First-principles data

The (110) face of zinc-blende indium(III) nitride (3.5 Å film) was studied in revTPSS, where its ionization energy equals 5.38 eV.